{"compound": "TaNb3N4O4", "space_group": "Cm, no. 8", "method": "r2SCAN meta-GGA", "TaNO–NbNO mixing energy (C2/m endmembers as reference) [meV atom⁻¹]": 4.569}
{"compound": "Ta3NbN4O4", "space_group": "Cm, no. 8", "method": "WC", "remark": "doubtful: it includes the strain energy of another functional's geometry", "TaNO–NbNO mixing energy (C2/m endmembers as reference) [meV atom⁻¹]": 3.457}